crystal; symmetry; functional; ε∞ (AMSET input)
monoclinic Mo4Y2O15; P2_1/c; perturbation theory (r²SCAN); 3.4